PSe₂ (P3̄m1), spin-orbit: if heavy by linear response in r²SCAN => electron-phonon coupling λ 0.63
AgZn3 (Pmm2), (001) surface by r²SCAN => surface energy 0.88 J/m²
AlAsBePo (R3m), temperature: 300 by Boltzmann equation in r²SCAN+rVV10 => mean lattice thermal conductivity in r2SCAN with dispersion forces at 300 K 47.4 W/(m K), lattice thermal conductivity in its worst direction at 300 K by the Boltzmann equation in r2SCAN 35.28 W/(m K), ratio of the best direction's lattice thermal conductivity to the worst's at 300 K by the Boltzmann equation in r2SCAN 1.52, mean width of the phonons, as a share of their frequency, at 300 K by the Boltzmann equation in r2SCAN 0.30 %, share of the lattice thermal conductivity that is tunnelling between modes at 300 K by the Boltzmann equation in r2SCAN 0.00 %
Li₂Hg intermetallic (P6₂22) by r²SCAN, from the optical spectrum => plasma energy of the free electrons 5.32 eV
Ag₃Zn₅Al₃ intermetallic (P3m1) by r²SCAN => shear modulus 29 GPa, Young's modulus 78 GPa
CaGd₂ThAs₄ (calcium gadolinium thorium arsenide) (R3̄m) by HSE => theoretical least direct gap 0.36 eV
AgAs₄GaSi₂ (I4̄) by HSE => theoretical least direct gap 0.90 eV, theoretical band gap with spin-orbit coupling 0.82 eV
Al₂Ga₃InLi₂Mg₄Te₁₀ (P2), gap: HSE06, wavelength: 589, thickness: 500 by r²SCAN+rVV10 with independent particles and HSE06's gap, at long wavelengths => long-wave refractive index by independent particles 2.69, long-wave birefringence by independent particles 0.154
LaSb (lanthanum antimonide) (P6̄m2), (112̄2) surface by r²SCAN => ionization potential 3.92 eV
Ac₃GeNaTe₃ (Pm3̄m) by r²SCAN+rVV10 => bulk modulus 48 GPa
Sc2TiN2 (P-3m1) by r²SCAN+D4 => volume 13.0 Å³ per atom
ZrRuRhAl intermetallic (P4/nmm) by r²SCAN => shear modulus 98 GPa, Young's modulus 254 GPa